tetragonal CoAl5 (space group I4/mcm, No. 140) | DFT-PBEsol | elastic constant C33: 228.0 GPa | elastic constant C44: 39.62 GPa | Poisson's ratio (Hill average): 0.293 | longitudinal speed of sound in a polycrystal: 7.087 km/s | transverse speed of sound in a polycrystal: 3.837 km/s | elastic Debye temperature: 514.1 K
tetragonal Zr4PdAu (space group P4/mmm, No. 123) | BEEF-vdW | elastic constant C33: 133.2 GPa | elastic constant C44: 68.87 GPa | Poisson's ratio (Hill average): 0.332 | longitudinal speed of sound in a polycrystal: 4.490 km/s | transverse speed of sound in a polycrystal: 2.251 km/s | elastic Debye temperature: 272.5 K
hexagonal LuIr2Al3 (space group P6/mmm, No. 191) | DFT-PBEsol | elastic constant C33: 366.7 GPa | elastic constant C44: 82.48 GPa | Drude plasma energy (mean over directions): 5.120 eV | Drude plasma energy (in the basal plane): 3.987 eV | Drude plasma energy (along c): 6.844 eV | resistivity times mean free path, ρλ (mean over directions): 11.76 10⁻¹⁶ Ω m²
TaNi5 (space group P-62m) | DFT-HSE06 | elastic constant C33: 403.5 GPa | elastic constant C44: 72.49 GPa | Poisson's ratio (Hill average): 0.353 | longitudinal speed of sound in a polycrystal: 5.375 km/s | transverse speed of sound in a polycrystal: 2.563 km/s | elastic Debye temperature: 380.6 K
tetragonal LaCoP (space group I4_1md, No. 109) | DFT-PBEsol | elastic constant C33: 199.9 GPa | elastic constant C44: 46.01 GPa | Poisson's ratio (Hill average): 0.327 | longitudinal speed of sound in a polycrystal: 5.206 km/s | transverse speed of sound in a polycrystal: 2.641 km/s | elastic Debye temperature: 335.3 K
BeCd3O4 (space group I-42m) | DFT-PBEsol | elastic constant C33: 146.4 GPa | elastic constant C44: 42.95 GPa | Poisson's ratio (Hill average): 0.383 | longitudinal speed of sound in a polycrystal: 5.108 km/s | transverse speed of sound in a polycrystal: 2.228 km/s | elastic Debye temperature: 318.4 K
tetragonal ordered ZnS0.25Te0.75 (space group I-42m, No. 121) | DFT-HSE06 | elastic constant C33: 75.30 GPa | elastic constant C44: 35.27 GPa | Poisson's ratio (Hill average): 0.286 | longitudinal speed of sound in a polycrystal: 4.076 km/s | transverse speed of sound in a polycrystal: 2.229 km/s | elastic Debye temperature: 248.3 K
rhombohedral Al7P2As4Sb (space group R3m, No. 160) | DFT-PBEsol | elastic constant C33: 141.9 GPa | elastic constant C44: 33.89 GPa | Poisson's ratio (Hill average): 0.271 | Vickers hardness (empirical estimate): 5.889 GPa | longitudinal speed of sound in a polycrystal: 5.979 km/s | transverse speed of sound in a polycrystal: 3.351 km/s
hexagonal Zr3AgAl3Si2 (space group P-62m, No. 189) | DFT-PBEsol | elastic constant C33: 188.4 GPa | elastic constant C44: 88.32 GPa | Poisson's ratio (Hill average): 0.322 | longitudinal speed of sound in a polycrystal: 6.011 km/s | transverse speed of sound in a polycrystal: 3.083 km/s | elastic Debye temperature: 399.6 K
tetragonal TaTiSi2As2 (space group P4mm, No. 99) | DFT-PBEsol | elastic constant C33: 324.9 GPa | elastic constant C44: 95.51 GPa | Drude plasma energy (mean over directions): 3.574 eV | Drude plasma energy (in the basal plane): 4.112 eV | Drude plasma energy (along c): 2.118 eV | resistivity times mean free path, ρλ (mean over directions): 20.49 10⁻¹⁶ Ω m²
trigonal B3P2Bi (space group P3m1, No. 156) | DFT-r2SCAN | elastic constant C33: 325.0 GPa | elastic constant C44: 93.49 GPa | Poisson's ratio (Hill average): 0.179 | longitudinal speed of sound in a polycrystal: 6.757 km/s | transverse speed of sound in a polycrystal: 4.223 km/s | elastic Debye temperature: 569.3 K
trigonal ScGe2BiSe5 (space group P3m1, No. 156) | rVV10 | elastic constant C33: 39.42 GPa | elastic constant C44: 18.04 GPa | Poisson's ratio (Hill average): 0.283
trigonal SnZr3SSe7 (space group P3m1, No. 156) | rVV10 | elastic constant C33: 40.95 GPa | elastic constant C44: 9.40 GPa | Poisson's ratio (Hill average): 0.256
rhombohedral V4Pt (space group R-3m, No. 166) | DFT-PBEsol | elastic constant C33: 360.5 GPa | elastic constant C44: 106.8 GPa | Drude plasma energy (mean over directions): 4.344 eV | Drude plasma energy (in the basal plane): 4.068 eV | resistivity times mean free path, ρλ (mean over directions): 9.094 10⁻¹⁶ Ω m² | resistivity times mean free path, ρλ (in the basal plane): 10.09 10⁻¹⁶ Ω m²
trigonal Hf3WSe5Te3 (space group P3m1, No. 156) | rVV10 | elastic constant C33: 46.19 GPa | elastic constant C44: 13.61 GPa | Poisson's ratio (Hill average): 0.235
Sn11C (space group P3m1) | DFT-PBEsol | elastic constant C33: 99.90 GPa | elastic constant C44: 18.02 GPa | Poisson's ratio (Hill average): 0.313 | Vickers hardness (empirical estimate): 2.925 GPa | longitudinal speed of sound in a polycrystal: 3.514 km/s | transverse speed of sound in a polycrystal: 1.832 km/s